Simulation summary

When TaRh2B4 (Immm) is calculated with PBEsol, the N(E) within ~0.2 eV of E_F is 0.218 states/eV per atom, the VRH shear modulus G is 171.2 GPa, the VRH Young's modulus is 435.9 GPa, the Poisson's ratio (Hill) is 0.274, the aggregate compressional wave velocity V_P is 7.096 km/s and the transverse wave speed c_T in a polycrystalline solid is 3.962 km/s.
We ran optB88-vdW on KPd2H (Fd-3m) and found that its K_0 is 60 GPa.